Formula & Symmetry & System & Method & Remark & Specific surface energy [J/m2] \\
\hline
ZnSiO3 & Pnc2 & (010) surface, 3.6 Å film & HSE06 hybrid DFT & - & 1.01 \\
FeB-type ZrGe (110) surface & - & thickness t = 6.8 Å & HISS+SOC & doubtful: it includes the strain energy of another functional's geometry & 1.64 \\
WFe2Al (110) surface & P4/mmm & thickness t = 4.0 Å & BLYP & doubtful: it includes the strain energy of another functional's geometry & 1.76 \\
MgGa2GeN4 (100) surface & I-42m & thickness t = 9.2 Å & r2SCAN meta-GGA & - & 3.32 \\
AgBS2 (100) surface & P2_1 & thickness t = 13.0 Å & HISS & doubtful: it includes the strain energy of another functional's geometry & 0.06 \\
AgAuSn (110) surface & F-43m & thickness t = 11.3 Å & r2SCAN meta-GGA & - & 0.74 \\
Ta2VFe (110) surface & P4/mmm & thickness t = 6.5 Å & PBEsol+SOC & - & 2.91 \\
ScNiGa2 (010) surface & Cmcm & thickness t = 9.5 Å & DFT (PBEsol) & - & 1.49 \\
Zr3FeCu (100) surface & C2/m & thickness t = 11.8 Å & PET-OMat-S (machine-learned potential) & doubtful & 1.44 \\
Zr2MoAu (110) surface & P4/mmm & thickness t = 7.2 Å & optB88-vdW & doubtful: it includes the strain energy of another functional's geometry & 1.91 \\
CaMnRhP2 & I-4m2 & (100) surface, 3.9 Å film & HSE06 hybrid DFT & doubtful: it includes the strain energy of another functional's geometry & 0.54 \\
Sr2AuN (110) surface & P2_1/m & thickness t = 8.9 Å & PET-OMat-S (machine-learned potential) & - & 0.66 \\
Zr2PtGe2 (100) surface & P4/mbm & thickness t = 6.5 Å & BEEF-vdW & doubtful: it includes the strain energy of another functional's geometry & 1.54 \\
LiBi & P4/mmm & (110) surface, 21.3 Å film & PET-MAD-S 1.6 (machine-learned potential) & - & 0.37 \\
LaAu2Ag2 (100) surface & I4/mmm & thickness t = 8.0 Å & DFT (PBEsol) & - & 1.15 \\
Co5Cu2 (100) surface & Immm & thickness t = 6.2 Å & r2SCAN meta-GGA & - & 2.30 \\
Sc4STe5 & C2/m & (100) surface, 8.4 Å film & DFT-LDA & doubtful: it includes the strain energy of another functional's geometry & 0.32 \\
ordered MgSe0.5Te0.5 (10-10) surface & R-3m & thickness t = 10.4 Å & MS0 & doubtful: it includes the strain energy of another functional's geometry & 0.71 \\
LaPd2SbP & P4/nmm & (100) surface, 6.7 Å film & DFT-LDA & doubtful: it includes the strain energy of another functional's geometry & 1.19 \\
RhZn2Ga (11-20) surface & P6_3/mmc & thickness t = 10.4 Å & PET-MAD-S 1.6 (machine-learned potential) & - & 1.26 \\
Pt4CuSn (100) surface & C2/m & thickness t = 4.4 Å & MACE-MPA-0 (machine-learned potential) & - & 1.18 \\
MgPb2S3 (010) surface & Immm & thickness t = 11.5 Å & HSE06 hybrid DFT & - & 0.09 \\
La2PtAl (11-20) surface & R3m & thickness t = 13.6 Å & DFT (PBEsol) & - & 1.17 \\
Sc2MoGa5 & I4mm & (100) surface, 9.2 Å film & PET-OMAD-S (machine-learned potential) & - & 1.42 \\
In2Ga3PSb4 (11-20) surface & R3m & thickness t = 8.7 Å & PET-OMat-S (machine-learned potential) & - & 0.30 \\
NiCu8Ga6 (10-11) surface & R-3 & thickness t = 11.0 Å & HSE06 hybrid DFT & doubtful: it includes the strain energy of another functional's geometry & 1.14 \\
Mg3WN3 (001) surface & Cmcm & thickness t = 6.6 Å & vdW-DF-cx & doubtful: it includes the strain energy of another functional's geometry & 1.35 \\
ZnIn5Ga4 (100) surface & C2/m & thickness t = 8.4 Å & r2SCAN meta-GGA & doubtful & 0.39 \\
ZrRhAs (10-10) surface & P-62m & thickness t = 17.2 Å & r2SCAN meta-GGA & doubtful: the cell's symmetry or starting geometry may have kept it from a lower structure & 1.99 \\
Ba2CaTaO6 (010) surface & C2/m & thickness t = 5.9 Å & WC & doubtful: it includes the strain energy of another functional's geometry & 1.02 \\
lithium azide (LiN3) & C2/m & (010) surface, thickness t = 6.6 Å & HSE06 hybrid DFT & - & 0.13 \\
Pd13Si2 & P-1 & (100) surface, 9.7 Å film & DFT (PBEsol) & - & 1.90 \\